{"formula": "a-Ga-Zn-O (cation ratio Ga:Zn = 5:1)", "case": "Ga atom (bonded to 5 O; 3.36 Å from the defect) at an O vacancy holding one H (charge -1; as H on metal; the missing O was bonded to 3 Ga; nearest metals Ga at 1.6 Å, Ga at 2.1 Å, Ga at 2.2 Å, Zn at 3.2 Å and Ga at 3.6 Å)", "xc": "r²SCAN", "remark": "such values missed their lab check; a learned potential made the glass; metals trap two of the electrons", "quadrupole coupling C_Q of ⁷¹Ga [MHz]": 11.4, "field-gradient asymmetry η": 0.58}